Q: What does PET-OMat-S (machine-learned potential) give for PdPtSi in P-62m?
A: The enthalpy of formation is -0.72 eV/atom.

Q: What does PW91 give for BiSb3Zr4O14 in R-3m (remark: doubtful: it includes the strain energy of another functional's geometry)?
A: The enthalpy of formation is -2.33 eV/atom.